Calculated properties

compound  space group  method  lowest optical phonon at the zone centre (negative if imaginary) [cm⁻¹]
Sc3Ni4Zn2  C2/m  PET-OMat-S (machine-learned potential)  69.92